Simulation summary

With r2SCAN+U, we obtain for triclinic LaAg<sub>2</sub>CuF<sub>8</sub> in P-1, No. 2 a distance between the nearest copper and fluorine atoms of 1.86 Å, a distance between the nearest silver and fluorine atoms of 2.20 Å and a distance between the nearest lanthanum and fluorine atoms of 2.38 Å. With r2SCAN+rVV10, we obtain for Sr3ZnN in Pm-3m a distance between the nearest strontium and nitrogen atoms of 2.61 Å and a distance between the nearest strontium and zinc atoms of 3.69 Å. With r2SCAN, we obtain for Eu7Au3 in P63mc a distance between the nearest europium and gold atoms of 3.07 Å. With r2SCAN+rVV10, we obtain for triclinic C<sub>16</sub>H<sub>11</sub>ClN<sub>2</sub>O<sub>4</sub> in P-1, No. 2 a distance between the nearest hydrogen and oxygen atoms of 1.04 Å, a distance between the nearest carbon and hydrogen atoms of 1.08 Å, a distance between the nearest carbon and oxygen atoms of 1.22 Å, a distance between the nearest oxygen and nitrogen atoms of 1.23 Å, a distance between the nearest carbon and nitrogen atoms of 1.32 Å and a nearest-neighbour spacing d(C–C) of 1.37 Å. Calculations on Rb2RuTa3O12 in R-3m with r2SCAN yield a distance between the nearest ruthenium and oxygen atoms of 1.87 Å, a distance between the nearest tantalum and oxygen atoms of 1.96 Å and a distance between the nearest rubidium and oxygen atoms of 3.15 Å. With r2SCAN+U, we obtain for Li2FeTiO4 in Cc a distance between the nearest titanium and oxygen atoms of 1.84 Å, a distance between the nearest lithium and oxygen atoms of 2.01 Å and a distance between the nearest iron and oxygen atoms of 2.04 Å. Calculations on tetragonal Ba<sub>8</sub>Sb<sub>5</sub>Br in I-4, No. 82 with r2SCAN+rVV10 yield a distance between the nearest barium and antimony atoms of 3.42 Å and a distance between the nearest barium and bromine atoms of 3.54 Å. Calculations on tetragonal RbLi2AgBr4 in I-42m with r2SCAN+rVV10 yield a distance between the nearest lithium and bromine atoms of 2.63 Å, a distance between the nearest silver and bromine atoms of 2.69 Å and a distance between the nearest rubidium and bromine atoms of 3.32 Å. With r2SCAN, we obtain for Na2SrZn2S4 in C2/m a distance between the nearest zinc and sulfur atoms of 2.28 Å, a distance between the nearest sodium and sulfur atoms of 2.78 Å and a distance between the nearest strontium and sulfur atoms of 2.93 Å. Calculations on LiLa2Pt4Ge3 in P-4m2 with r2SCAN yield a distance between the nearest platinum and germanium atoms of 2.46 Å, a distance between the nearest lithium and platinum atoms of 2.53 Å and a distance between the nearest lanthanum and platinum atoms of 3.29 Å. With r2SCAN, we obtain for tetragonal Mg<sub>2</sub>AgAu<sub>9</sub> in P4/mmm, No. 123 a distance between the nearest magnesium and gold atoms of 2.87 Å, a nearest-neighbour spacing d(Au–Au) of 2.89 Å and a distance between the nearest silver and gold atoms of 2.90 Å. Calculations on monoclinic NaEuP<sub>2</sub>O<sub>7</sub> in P2<sub>1</sub>/c, No. 14 with r2SCAN yield a distance between the nearest phosphorus and oxygen atoms of 1.50 Å, a distance between the nearest sodium and oxygen atoms of 2.22 Å and a distance between the nearest europium and oxygen atoms of 2.34 Å. Calculations on tetragonal NiGe<sub>4</sub> in P4/mmm, No. 123 with r2SCAN+rVV10 yield a distance between the nearest nickel and germanium atoms of 2.45 Å. Calculations on CsAg2MoBr8 in P-1 with r2SCAN+U+rVV10 yield a distance between the nearest silver and bromine atoms of 2.59 Å, a distance between the nearest molybdenum and bromine atoms of 2.61 Å and a distance between the nearest cesium and bromine atoms of 3.69 Å. With r2SCAN, we obtain for ZrPtGa2 in Cmcm a distance between the nearest platinum and gallium atoms of 2.54 Å and a distance between the nearest zirconium and platinum atoms of 2.83 Å. Calculations on tetragonal Ti<sub>2</sub>AuIn in P4/mmm, No. 123 with r2SCAN yield a distance between the nearest titanium and gold atoms of 2.84 Å and a nearest-neighbour spacing d(In–In) of 2.95 Å. Calculations on BaCaRu2O8 in R-3 with r2SCAN yield a distance between the nearest ruthenium and oxygen atoms of 1.77 Å, a distance between the nearest calcium and oxygen atoms of 2.35 Å and a distance between the nearest barium and oxygen atoms of 2.92 Å. With r2SCAN, we obtain for Zr6RuO in P-1 a distance between the nearest zirconium and oxygen atoms of 2.20 Å and a distance between the nearest zirconium and ruthenium atoms of 2.61 Å. With r2SCAN, we obtain for Y5Pa2O12 in C2/m a distance between the nearest protactinium and oxygen atoms of 2.12 Å and a distance between the nearest yttrium and oxygen atoms of 2.19 Å. With r2SCAN, we obtain for tetragonal Zr<sub>2</sub>CuBi<sub>3</sub> in P-4m2, No. 115 a distance between the nearest copper and bismuth atoms of 2.86 Å and a distance between the nearest zirconium and bismuth atoms of 3.02 Å. Calculations on rhombohedral AgIn<sub>4</sub>SnS<sub>8</sub> in R3m, No. 160 with r2SCAN yield a distance between the nearest silver and sulfur atoms of 2.51 Å, a distance between the nearest indium and sulfur atoms of 2.52 Å and a distance between the nearest tin and sulfur atoms of 2.60 Å. Calculations on orthorhombic MnNi<sub>14</sub>Ir in Amm2, No. 38 with r2SCAN yield a nearest-neighbour spacing d(Ni–Ni) of 2.45 Å, a distance between the nearest manganese and nickel atoms of 2.49 Å and a distance between the nearest nickel and iridium atoms of 2.49 Å. Calculations on rhombohedral YScSeS in R3m, No. 160 with r2SCAN yield a distance between the nearest scandium and sulfur atoms of 2.61 Å, a distance between the nearest yttrium and sulfur atoms of 2.69 Å and a distance between the nearest scandium and selenium atoms of 2.85 Å. With r2SCAN, we obtain for tetragonal Ti<sub>4</sub>NiSi in P4/mcc, No. 124 a nearest-neighbour spacing d(Ni–Ni) of 2.46 Å, a nearest-neighbour spacing d(Si–Si) of 2.46 Å and a distance between the nearest titanium and nickel atoms of 2.58 Å.